DFT results

[DFT (LDA)] a 3-layer stack of WS2 in AbA BcB CaC stacking, sites lettered from the bottom, anions in capitals (remark: not checked against measurements; the LDA lacks long-range dispersion): interlayer binding energy (per interface) = 12.13 meV/Å²
[DFT (LDA)] a 4-layer stack of MoS2 in AbA CaC BcB CbC stacking, sites lettered from the bottom, anions in capitals (remark: not checked against measurements; the LDA lacks long-range dispersion): interlayer binding energy (per interface) = 12.73 meV/Å²
[r2SCAN+rVV10] 4-layer stack of InSe in AbbA CaaC AccA CaaC stacking, bottom-up stacking notation, uppercase anions (remark: not checked against measurements): interlayer binding energy (per interface) = 14.84 meV/Å², electrostatic potential step (vacuum above minus below) = 0.6 mV, out-of-plane 2D polarization (positive upward) = 0.005 pC/m
[r2SCAN+rVV10] few-layer WSe2 (5 layers, AbA BaB AcA CbC BcB stacking order), bottom-up stacking notation, uppercase anions (remark: not checked against measurements): interlayer binding energy (per interface) = 22.21 meV/Å², electrostatic potential step (vacuum above minus below) = -96.9 mV, out-of-plane 2D polarization (positive upward) = -0.858 pC/m
[DFT (LDA)] 3-layer stack of WSi2N4 in AbBcBbA CaAbAaC AbBcBbA stacking, bottom-up stacking notation, uppercase anions (remark: not checked against measurements; the LDA lacks long-range dispersion): interlayer binding energy (per interface) = 9.75 meV/Å²
[DFT (LDA)] a bilayer of α-In2Se3 (fourfold side up) on α-In2Se3 (fourfold side down) sliding from AbBcA BcAaB to AbBcA CaBbC stacking, sites lettered from the bottom, anions in capitals (remark: not checked against measurements; the LDA lacks long-range dispersion): interlayer binding energy (in AbBcA BcAaB stacking) = 12.34 meV/Å²
[optB86b-vdW] parallel HfS2 (top)/ZrS2 (bottom) bilayer along the AbC AbC → AbC BcA sliding path, site letters run upward, cations lowercase and anions uppercase, layers constrained to equal in-plane lattice constants (remark: not checked against measurements; sensitive to the choice of valence shells): interlayer binding energy (in AbC AbC stacking) = 22.05 meV/Å², sliding barrier (out of AbC AbC stacking) = 29.39 meV per unit cell, sliding barrier per area (out of AbC AbC stacking) = 2.572 meV/Å², sliding barrier (out of AbC BcA stacking) = 2.80 meV per unit cell, peak interlayer shear stress (out of AbC AbC stacking) = 479 MPa
[r2SCAN+rVV10] monolayer MoS2 on a polar monolayer of CuBiP2S6, 2×2 on 1×1 cells, the polar layer strained to fit, the polar layer's dipole away from MoS2, which lies on its side without the Cu (remark: not checked against measurements): interlayer binding energy = 15.85 meV/Å², interlayer spacing between the facing atomic planes = 3.300 Å, electrostatic potential step (vacuum above minus below) = -0.335 V, electron transfer from the polar layer to MoS2 = 1.78 ×10¹² cm⁻²
[DFT (LDA)] AbA BcB CaC AbA BcB CaC AbA polytype of 7-layer MoSe2, bottom-up stacking notation, uppercase anions (remark: not checked against measurements; the LDA lacks long-range dispersion): interlayer binding energy (per interface) = 12.83 meV/Å²
[DFT (LDA)] antiparallel bilayer of ZrS2 on GaSe sliding from AbbA BaC to AbbA CbA stacking, site letters run upward, cations lowercase and anions uppercase, layers constrained to equal in-plane lattice constants (remark: not checked against measurements; the LDA lacks long-range dispersion): interlayer binding energy (in AbbA CbA stacking) = 11.40 meV/Å²
[optB86b-vdW] bilayer of MoSSe (Se-Mo-S from the bottom) on MoSe2 sliding from AbA BaB to AbA CbC stacking, site letters run upward, cations lowercase and anions uppercase, layers constrained to equal in-plane lattice constants (remark: not checked against measurements; sensitive to the choice of valence shells): interlayer binding energy (in AbA BaB stacking) = 25.34 meV/Å², sliding barrier (out of AbA BaB stacking) = 28.37 meV per unit cell, sliding barrier per area (out of AbA BaB stacking) = 3.089 meV/Å², sliding barrier (out of AbA CbC stacking) = 3.21 meV per unit cell, peak interlayer shear stress (out of AbA BaB stacking) = 637 MPa
[r2SCAN+rVV10] 6-layer stack of BN in Ab Bc Ca Ab Bc Ca stacking, bottom-up stacking notation, uppercase anions (remark: not checked against measurements): interlayer binding energy (per interface) = 21.69 meV/Å²
[DFT (LDA)] stack of MoS2, WS2 and WS2 (bottom to top) in AbA BcB CaC stacking, site letters run upward, cations lowercase and anions uppercase, layers constrained to equal in-plane lattice constants (remark: not checked against measurements; the LDA lacks long-range dispersion): interlayer binding energy (per interface) = 12.18 meV/Å²